| Formula | Case | Method | Remark | O(film)–Pt(electrode) contacts per unit interface area [per nm²] | Minimum O(film)–Pt(electrode) interatomic distance d_min [Å] | Mean contact distance d(O_film–Pt_electrode) [Å] | Al(film)–Pt(electrode) contacts per unit interface area [per nm²] | Minimum Al(film)–Pt(electrode) interatomic distance d_min [Å] | Mean contact distance d(Al_film–Pt_electrode) [Å] |
|---|---|---|---|---|---|---|---|---|---|
| tetragonal PbTiO3(001) thin film (space group P4mm) with platinum (001) top and bottom electrodes shorted together | 17 cation planes thick, ending in TiO2, fcc Pt strained to fit the film, abrupt single-domain model, with Al in place of all the outermost cations at its top interface, polarized toward the top interface, reached by spontaneous reversal from the opposite polarity, at the interface that the polarization points toward | r2SCAN+rVV10 | not checked against measurements; the film reconstructed here | 13.3 | 2.24 | 2.24 | 26.6 | 2.92 | 2.92 |